First-principles data

Calculations on brittle cleavage along a (111) sheet of Ge solutes occupying Si lattice sites in elemental silicon (Fd3̄m) (3.9 Ge atoms/nm² (1 per 2 primitive surface cells), charge-neutral supercell, cleaved between atomic layers 2.36 Å apart) with r2SCAN (remark: not checked against measurements) yield a rigid ΔW_sep per Ge atom (doped minus pure crystal) of -0.16 eV, a critical cleavage stress σc for rigid separation of 21.5 GPa and a peak traction change Δσ_max/σ_max,0 relative to the pure crystal of -3.2 %.